1. amorphous organosilicate dielectric (SiCOH) with a CH2 bridge fraction of 0.25 (model composition Si32C16O48H32), reaction Si-C + CH3OH → Si-OCH3 + H-C of one molecule with one Si-C bond, at one 1.86 Å bond picked for a low transition state, with the attacked Si bonded to 3 O and 1 C, and the leaving C to 2 H and 2 Si at angles of 108°, 111° and 114° to the bond, in the product: r²SCAN+rVV10 (remark: the glass is a bond-switching model) Bader charge of the attacked Si 3.26 e, Bader charge of the leaving C -0.78 e, Bader charge of the molecule's O -1.39 e, Bader charge of the transferred H 0.02 e
2. SiO2 glass with six Si atoms per OH group (represented by Si36O75H6), reaction Si-O + CH3OH → Si-OCH3 + H-O of one molecule with one Si-O bond, at one 1.62 Å bond picked as typical, with the attacked Si bonded to 4 O, and the leaving O to 2 Si at an angle of 128° to the bond, with the molecule beside it, before it reacts: r²SCAN+rVV10 (remark: the glass is a bond-switching model) Bader charge of the attacked Si 3.27 e, Bader charge of the leaving O -1.63 e, Bader charge of the molecule's O -1.20 e, Bader charge of the transferred H 0.65 e
3. Hf2Si2O5N2 (amorphous), reaction Si-N + H2 → Si-H + H-N of one molecule with one Si-N bond, at one 1.68 Å bond picked as typical, with the attacked Si bonded to 2 O and 2 N, and the leaving N to 2 Si and 1 Hf at angles of 126° and 134° to the bond, before the molecule comes: r²SCAN+rVV10 (remark: a learned potential made the glass) Bader charge of the attacked Si 3.18 e, Bader charge of the leaving N -2.19 e
4. amorphous SiO_x network with stoichiometry x = 1.75 (represented by Si40O70), reaction Si-Si + H2 → Si-H + H-Si of one molecule with one Si-Si bond, at one 2.37 Å bond picked for a low transition state and for a low product, with the attacked Si bonded to 3 O and 1 Si, and the leaving Si to 3 O and 1 Si at angles of 107°, 110° and 112° to the bond, with the molecule beside it, before it reacts: r²SCAN+rVV10 (remark: the glass is a bond-switching model) Bader charge of the attacked Si 2.43 e, Bader charge of the leaving Si 2.48 e, Bader charge of the molecule's attacking H -0.01 e, Bader charge of the transferred H 0.01 e